Calculated properties

When HfZr3O8 [#6] is calculated with PBEsol, the direction-averaged hole mass mh (harmonic mean) is 2.272 mₑ.